Within r2SCAN meta-GGA, monoclinic Mg₂Ge₃ (space group C2/m) is found to have a mean radius of the first coordination shell around the germanium site of 2.840 Å.
Within r2SCAN+rVV10, monoclinic Ge₅Se₂I₆ (space group C2/m) is found to have a mean radius of the first coordination shell around the germanium site of 2.783 Å.
monoclinic Ge₂HCl₅ (space group P2₁/c) was studied in HSE06+D3 (remark: doubtful: the result may have an error that comes from the set-up or the analysis), where its mean radius of the first coordination shell around the germanium site equals 1.823 Å.
Within r2SCAN meta-GGA, monoclinic La₃Ru₂Ge₃ (space group C2/m) is found to have a mean radius of the first coordination shell around the germanium site of 3.143 Å.
Within r2SCAN meta-GGA, Sr3Ca3Ge10 (space group C2) is found to have a mean radius of the first coordination shell around the germanium site of 3.117 Å.
Within r2SCAN+rVV10, Ge2SeTe (space group Cm) is found to have a mean radius of the first coordination shell around the germanium site of 2.626 Å.
Within r2SCAN meta-GGA, monoclinic CoAl₂Ge₂ (space group C2/m) is found to have a mean radius of the first coordination shell around the germanium site of 2.751 Å.